formula & case & method & remark & result \\
\hline
amorphous GaZnO_x (Ga/Zn = 1/1) & O atom (of a hydroxyl; neighbours Zn at 1.91 Å (which has 4 O), Zn at 1.99 Å (3 O); H at 0.969 Å; 0.97 Å from the defect) at interstitial H (charge -1; as a hydroxyl; nearest metals Zn at 2.5 Å, Zn at 2.6 Å, Zn at 3.0 Å, Ga at 3.0 Å and Zn at 3.2 Å) & HSE06 ΔSCF on r2SCAN geometries & a learned potential made the glass; metals trap two of the electrons; without the cell's charged background, about 0.2 eV higher per unit of positive charge & O 1s chemical shift in binding energy, referenced to the average of all O sites in the defect-free film 1.04 eV \\
interface model of monoclinic HfO$_{2}$(001) on a-SiO$_{2}$ & O atom (bonded to 4 Hf at 2.08 to 2.27 Å; 2.6 Å from the defect's centre; 2.5 Å into the monoclinic HfO2 from the interface) at an O vacancy (charge +2; 3.4 Å into the monoclinic HfO2 from the interface) in a stack & r2SCAN ΔSCF on HSE06 geometries & atoms' shifts narrowly missed their lab check; one small model of the interface; atoms move off their sites; the defect has rebonded away from its first site & defect-induced shift in the O 1s binding energy of the same atom 0.53 eV \\
SiO2 on Si(001) under 1.5% biaxial compression & O atom (bonded to 2 Si at 1.60 to 1.62 Å with an angle of 146°; 3.3 Å from the defect's centre; 4.3 Å into the amorphous SiO2 from the other interface) at interstitial H (charge -1; 5.1 Å into the amorphous SiO2 from the interface) in a stack & PBEsol ΔSCF on HSE06 geometries & atoms' shifts narrowly missed their lab check; one small model of the interface & defect-induced shift in the O 1s binding energy of the same atom -0.80 eV; initial-state O 1s binding energy shift relative to the same atom in the defect-free structure -0.77 eV; ΔE$_{B}$^final(O 1s), screening term only, vs. the same atom without the defect -0.03 eV \\
bare Pd(111) & O atom (bonded to H and C; donating an H bond to O) of intact adsorbed hexafluoroacetylacetone (enol), coverage 0.95 per nm² & PBEsol ΔSCF on r2SCAN+rVV10 geometries & not checked against measurements & core-level O 1s binding-energy shift (relative to O bonded to H and C in gaseous Hhfac, after adding the adsorbate-free surface's work function) -2.85 eV \\
hydroxylated α-Al$_{2}$O$_{3}$(0001) termination with 15.3 μ-OH/nm² & O atom (in C5CrO5; bonded to C; 5.4 Å above the adsorbate-free surface's top heavy atom) of the adsorbed product of the step Cr(CO)6 → Cr(CO)5* + CO, adsorption density 0.73 nm⁻² & HSE06 ΔSCF on r2SCAN+rVV10 geometries & not checked against measurements; the product may have lower forms & O 1s binding energy minus that of O bonded to C in gaseous Cr(CO)$_{6}$ -2.54 eV \\
amorphous In-Ga-Zn oxide (In:Ga:Zn = 1:4:1) & O atom (neighbours Ga at 1.85 Å (which has 4 O), Ga at 1.92 Å (5 O), Ga at 2.09 Å (5 O); 3.06 Å from the defect) at an O vacancy holding one H (charge +1; as H on metal; the missing O was bonded to 1 In, 1 Ga and 1 Zn; nearest metals Ga at 1.9 Å, In at 2.2 Å, Zn at 2.2 Å, Ga at 3.4 Å and Ga at 3.6 Å) & HSE06 ΔSCF on r2SCAN geometries & not checked against measurements; a learned potential made the glass; without the cell's charged background, about 0.2 eV higher per unit of positive charge & O 1s chemical shift in binding energy, referenced to the average of all O sites in the defect-free film 0.27 eV \\
amorphous InZnO_x (In/Zn = 5/1) & O atom (of a hydroxyl; neighbours In at 2.17 Å (which has 6 O), In at 2.25 Å (6 O), In at 2.25 Å (5 O); H at 0.987 Å; 0.99 Å from the defect) at interstitial H (charge +1; as a hydroxyl; nearest metals In at 2.6 Å, In at 2.7 Å, In at 2.7 Å, In at 2.8 Å and In at 2.8 Å) & r2SCAN ΔSCF & a learned potential made the glass; without the cell's charged background, about 0.2 eV higher per unit of positive charge & O 1s chemical shift in binding energy, referenced to the average of all O sites in the defect-free film 1.63 eV \\
amorphous ZrO2 on amorphous Al2O3 & O atom (bonded to 4 Zr at 2.04 to 2.30 Å; 2.4 Å from the defect's centre; 6.0 Å into the amorphous ZrO2 from the other interface) at an O vacancy (charge +1; spin moment 1 μB; 5.7 Å into the amorphous ZrO2 from the interface) in a stack & r2SCAN ΔSCF on HSE06 geometries & atoms' shifts narrowly missed their lab check; one small model of the interface; the mean of any spin-split line & defect-induced shift in the O 1s binding energy of the same atom 0.43 eV \\